First-principles data

CH3O adsorbed on Mo(321) precovered with 3.0 (CH3)3CN per nm², 1.67 nm² cell
functional: r2SCAN+rVV10//rev-vdW-DF2
remark: the same calculation in rev-vdW-DF2 missed its lab check on clean surfaces; the layer has a lower arrangement that the search missed; the search may have missed a lower arrangement of the layer
formation energy referenced to gas-phase CH4, H2O and H2: -0.73 eV

Al(CH3CH(CH2)CH3)(iPr-amd) adsorbed on Al-terminated NiAl(100), iPr-amd: N,N'-diisopropylacetamidinate
functional: RPBE//rev-vdW-DF2
remark: the same calculation in rev-vdW-DF2 missed its lab check
formation energy referenced to solid Al and gas-phase CH4, NH3 and H2: 10.46 eV

PH adsorbate on Ni2Al3(10-11), Al-terminated
functional: r2SCAN+rVV10//rev-vdW-DF2
remark: the same calculation in rev-vdW-DF2 missed its lab check
E_f (vs. PH3(g), H2(g)): -1.56 eV

SiHI2 adsorbed on the Si-terminated (011) surface of MnP-type RhSi (axes b < a < c) with 10.1 F per nm² adsorbed beforehand, in-plane cell area 1.58 nm²
functional: rev-vdW-DF2
remark: this method missed its lab check on clean surfaces; the surface itself rearranges; the layer rearranges into a lower form than its reference; the layer has a lower arrangement that the search missed; may include a further rebuilding of the surface
formation energy referenced to gas-phase HI, SiH4 and H2: -3.48 eV

N-on-Si substitutional center near the interface of SiO2 with the polar basal planes of 4H-SiC, 0.6 Å into the 4H-SiC from interface 2, the C face, (000-1), of 4H-SiC against SiO2, at a site bonded to 4 C, Fermi level at the VBM of 4H-SiC, against N2 molecules and Si
functional: r²SCAN
remark: one site in one model; includes a wider rearrangement of the stack; its depth differs with its charge; not checked against measurements
defect formation energy E_f for q = +2: 2.09 eV

CHCO/Ir(100) adsorption system
functional: optB88-vdW//rev-vdW-DF2
remark: the same calculation in rev-vdW-DF2 missed its lab check
formation energy referenced to gas-phase CH4, H2O and H2: 1.97 eV

CH3CHOH adsorbed on Rh(111) precovered with 1.3 hfac per nm², 1.57 nm² cell, hfac: hexafluoroacetylacetonate
functional: rev-vdW-DF2
remark: this method missed its lab check on clean surfaces
formation energy referenced to gas-phase CH4, H2O and H2: 1.00 eV

SiH3 adsorbed on (111)-oriented, Ni/Si-terminated NiSi after prior adsorption of 2.6 PF3 per nm², in-plane cell area 1.16 nm²
functional: r2SCAN+rVV10//rev-vdW-DF2
remark: the same calculation in rev-vdW-DF2 missed its lab check on clean surfaces
E_f (vs. SiH4(g), H2(g)): -1.03 eV
change in adsorption energy relative to the clean surface (positive = weaker binding): -0.06 eV

O-vacancy defect near the interface of an amorphous Y2O3 film on amorphous SiO2, distance to interface 1 = 5.6 Å, in a-SiO2, Si coordination number 2, EF − E_VBM(a-Y2O3) = 0, μ from the O2 molecule
functional: HISS
remark: one site in one model; not checked against measurements
defect formation energy E_f for q = 0: 5.50 eV

Al(CH3)2 adsorbed on Al-terminated RuAl(100) precovered with 1.9 tmm per nm², 1.07 nm² cell, tmm: trimethylenemethane
functional: rev-vdW-DF2
remark: this method missed its lab check on clean surfaces
formation energy w.r.t. Al(s) + CH4(g) + H2(g): 0.75 eV
change in adsorption energy relative to the clean surface (positive = weaker binding): -0.09 eV

Ru(chd) adsorbed on Ru/Si-terminated CsCl-type RuSi(110) precovered with 14.4 Si per nm², 0.97 nm² cell, chd: 1,3-cyclohexadiene
functional: rev-vdW-DF2
remark: this method missed its lab check on clean surfaces; the surface itself rearranges
formation energy w.r.t. Ru(s) + CH4(g) + H2(g): 4.69 eV
change in adsorption energy relative to the clean surface (positive = weaker binding): -1.15 eV

V_Si near the interface of SiO2 on a strain-relaxed Si0.5Ge0.5(001) substrate, 1.8 Å into the Si0.5Ge0.5 from interface 2, at a site bonded to 1 Ge + 1 O + 2 Si, Fermi level at the VBM of Si0.5Ge0.5, against Si
functional: r²SCAN
remark: one site in one model; not converged with the cell's size; not checked against measurements
defect formation energy E_f for q = 0: 2.63 eV
defect formation energy E_f for q = -1: 2.64 eV

interstitial C near the interface of amorphous Al2O3 on amorphous InGaZn4O7, 3.5 Å into the amorphous InGaZn4O7 from interface 2, bonded to 3 O at charge +4, bonded to 1 In + 2 O at charge +2, Fermi level at the VBM of amorphous InGaZn4O7, against graphite
functional: HISS
remark: one site in one model; includes a wider rearrangement of the stack; not converged with the cell's size; not checked against measurements
defect formation energy E_f for q = +4: -8.72 eV

an O vacancy near the interface of amorphous HfO2 on monolayer WS2, 4.3 Å into the amorphous HfO2 from interface 2, at a site bonded to 4 Hf, Fermi level at the VBM of monolayer WS2, against O2 molecules
functional: r2SCAN+rVV10
remark: one site in one model; includes a wider rearrangement of the stack; not converged with the cell's size; a lower structure may be missing; not checked against measurements
defect formation energy E_f for q = +2: 0.90 eV

N on O's site near the interface of Al2O3 on Al0.25Ga0.75N(0001), 2.9 Å into the amorphous Al2O3 from interface 2, the N face, (000-1), of Al0.25Ga0.75N against Al2O3, at a site bonded to 3 Al, Fermi level at the VBM of Al0.25Ga0.75N, against N2 molecules and O2 molecules
functional: r²SCAN
remark: one site in one model; not checked against measurements
defect formation energy E_f for q = 0: 5.62 eV
defect formation energy E_f for q = -1: 6.97 eV

adsorbed H atom on the Si-terminated NbSi2(10-12) surface precovered with 13.7 O atoms/nm², in-plane cell area 1.53 nm²
functional: r2SCAN+rVV10//rev-vdW-DF2
remark: the same calculation in rev-vdW-DF2 missed its lab check on clean surfaces; the surface itself rearranges; the layer rearranges into a lower form than its reference; may include a further rebuilding of the surface
formation energy referenced to gas-phase H2: -0.57 eV
change in adsorption energy relative to the clean surface (positive = weaker binding): -0.03 eV

interstitial O near the a-ZrO2/a-Al2O3 interface, 2.6 Å from interface 2 on the a-Al2O3 side, q = +2: 2 Al + 1 O neighbours, q = -2: 3 Al neighbours, EF = E_VBM(a-ZrO2), O2 molecule as reference
functional: HISS
remark: one site in one model; not checked against measurements
defect formation energy E_f for q = +2: -2.04 eV
defect formation energy E_f for q = +1: -0.08 eV
defect formation energy E_f for q = 0: 1.12 eV

CH2CH2OH(ads) on Ru(0001) at a preadsorbed TMM coverage of 2.9 nm⁻², 1.02 nm² cell, tmm: trimethylenemethane
functional: rev-vdW-DF2
remark: this method missed its lab check on clean surfaces
formation energy referenced to gas-phase CH4, H2O and H2: 2.20 eV
change in adsorption energy relative to the clean surface (positive = weaker binding): 1.01 eV

Al(CH3CH(CH2)CH3)(acac) adsorbed on Al/Cu-terminated θ-CuAl2(101), acac: acetylacetonate
functional: r2SCAN+rVV10//rev-vdW-DF2
remark: the same calculation in rev-vdW-DF2 missed its lab check
formation energy referenced to solid Al and gas-phase CH4, H2O and H2: 5.37 eV

O interstitial close to the Ge(001)/GeO2 interface, 5.2 Å into the amorphous GeO2 from interface 1, bonded to 1 Ge + 1 O at charge 0, bonded to 2 Ge at charge -2, Fermi level at the VBM of Ge, against O2 molecules
functional: r²SCAN
remark: one site in one model; the defect moves or rebonds away from this site; its depth differs with its charge; not checked against measurements
defect formation energy E_f for q = -2: 0.52 eV

O_N near the Al2O3/GaN(0001) interface, 1.1 Å into the GaN from interface 2, the N face, (000-1), of GaN against Al2O3, at a site bonded to 1 Al + 3 Ga, Fermi level at the VBM of GaN, against O2 molecules and N2 molecules
functional: HSE06
remark: one site in one model; not checked against measurements
defect formation energy E_f for q = +1: -4.73 eV
defect formation energy E_f for q = -1: 3.16 eV

adsorbed Si(CH3)2(OC(CF3)(CHC(CF3)(O))) on copper (111)
functional: optB88-vdW//rev-vdW-DF2
remark: the same calculation in rev-vdW-DF2 missed its lab check
E_f vs. CH4(g), SiH4(g), H2O(g), HF(g) and H2(g): 8.53 eV

gallium substituting for hafnium near the interface of amorphous HfO2 on amorphous InGa3Zn2O8, 2.6 Å into the amorphous HfO2 from interface 2, at a site bonded to 6 O, Fermi level at the VBM of amorphous InGa3Zn2O8, against α-Ga and hcp Hf
functional: HSE06
remark: one site in one model; a hybrid's energy for a metal is a doubtful reference; not checked against measurements
defect formation energy E_f for q = -1: 7.70 eV

O-vacancy defect in a-In-Ga-Sn-O of metal composition In:Ga:Sn = 1:1:1 (atomic), site-averaged, EF at the CBM, relative to ½O2
functional: HISS
remark: a learned potential made the glass; not checked against measurements
E^f (q = +2): 3.42 eV